Computed values

Calculations on iron on the germanium site in Sr₃Ga₃Ge₂TaO₁₄ (P321, trigonal) (1 out of 4) with HSE06 (remark: doubtful) yield a calculated width of the largest electronic gap close to EF of 2.357 eV.